DFT results

With r²SCAN+rVV10, we obtain for monoclinic NaGeSbTe<sub>3</sub> (Cm) a formation energy of -0.35 eV per atom.
Calculations on rhombohedral La<sub>4</sub>Si<sub>2</sub>I (R-3m) (NM calculation) with r²SCAN+rVV10 yield a formation energy of -0.83 eV per atom.
Calculations on stannite Cu2HgSnSe4 (I-42m) with the study of doping limits (r²SCAN, against HSE06's band edges) yield a p-type Fermi level limit above E<sub>v</sub> of 0.16 eV and an E<sub>CBM</sub> − E<sub>pin</sub> for n-type doping of -0.351 eV.
With r²SCAN, of the electrons alone, at long wavelengths, we obtain for TaON (C2/m) a n<sub>max</sub> − n<sub>min</sub> of 0.226 and an optical refractive index of 2.593.